DFT results

ZnGa7 (Fm-3m) was studied in r2SCAN (remark: without LO-TO splitting), where its highest phonon wavenumber at q = 0 (without LO–TO splitting) equals 167 cm-1.
ordered AlP0.6Sb0.4 (I-4m2) was studied in r2SCAN (remark: without LO-TO splitting), where its highest phonon wavenumber at q = 0 (without LO–TO splitting) equals 430 cm-1.